crystal; symmetry; theory; density of states within about 0.2 eV of the Fermi level [states/eV per atom]
hexagonal HgBiO2; P6_3/mmc; GGA-PBEsol; 0.583